At the GGA-PBEsol level, the MgCdZn2O4 (010) surface in Cm, monoclinic (film thickness 5.0 Å) shows a calculated band gap of 1.55 eV.
At the GGA-PBEsol level, the GeSi7 (010) surface in Cmm2, orthorhombic (19.0 Å thick hydrogen-passivated film) shows a calculated band gap of 0.35 eV.